First-principles data

| Crystal | Theory | Remark | Reaction energy at infinite separation of the adsorbed species [eV] |
|---|---|---|---|
| loss of the cyclo-CH2CHCHCHCHCH ligand from Ru(cyclo-CH2CHCHCHCHCH)(CO)3* to the Ru(10-11) surface, leaving Ru(CO)3* | RPBE//rev-vdW-DF2 | this method puts whole depositions too far uphill; a ligand is bound by another atom than usual | -0.52 |
| the reaction AlHI2* → AlI2* + H* on Al-terminated Al3Ta(110) | rev-vdW-DF2 | this method puts whole depositions too far uphill | 0.67 |